formula & symmetry & case & functional & remark & result & experiment \\
\hline
HfO2 & P42/nmc & Si substituting for Hf, under +3% of biaxial strain in the (001) plane, 25% Si & PBEsol & - & lattice constant a 3.659 Å; mean distance from the doped site to its 4 nearest neighbours 1.697 Å & - \\
YInO3 & Pm & - & r2SCAN & - & electron effective mass 0.35 m_e & - \\
Ni6As2P & P-6 & - & PBE & - & density of states within about 0.4 eV of the Fermi level 0.567 states/eV per atom & - \\
TiHfCN & R3m & zirconium on the hafnium site (Zr_{Hf}), 1 in 7 & PBE & - & substitution energy 0.09 eV & - \\
SnF2 & P41212 & (001) surface, 19.3 Å film & RPBE & - & electron affinity 2.38 eV & - \\
Al2AsPO8 & I-4 & neutral native oxygen interstitial (O_{i}), 24-atom cell, from the pure elements & RPBE & doubtful: it includes the strain energy of another functional's geometry & formation energy 2.12 eV & - \\
HfMoO5 & Cm & (010) slab, 9.6 Å film & PET-MAD-S 1.6 (machine-learned potential) & - & surface energy 0.35 J/m2 & - \\
InAlGa2S6 & Cm & (010) slab, 3.7 Å film & PW91 & - & electron affinity 3.94 eV & - \\
trigonal LiNbO3 & - & (11-20) slab, 10.4 Å film & HSE06@PBE & - & electron affinity 2.80 eV & LiNbO3 (R3c): electron affinity 1.5 eV \\
AuAg & R-3m & (10-11) slab, 10.1 Å film & PBEsol & doubtful: it includes the strain energy of another functional's geometry & surface energy 1.38 J/m2 & - \\
Ba2FeTaO6 & P4/mmm & - & r2SCAN & - & formation energy -2.92 eV/atom & - \\
Nb4Zn2AgAl6Si3 & Pmm2 & - & PBEsol & - & volume 15.3 Å³/atom & - \\